Simulation summary

According to r2SCAN+U, PbFeIn₂O₆ (space group R3) has a formation energy of -1.59 eV per atom.